| crystal | case | functional | ⁶⁹Ga quadrupolar coupling constant CQ [MHz] | ∫(ρ↑ − ρ↓) dV over the atom's Voronoi cell [electrons] |
|---|---|---|---|---|
| GaN | interstitial gold (Au_i), charge +2, spin 1/2, about Cs symmetry, nucleus: Ga with 4 N at 1.89 to 1.93 Å, 1.89 Å from the atom with the most spin, mean of 2 alike | DD-PBE0 on HSE06 geometries | 21.3 | -0.004 |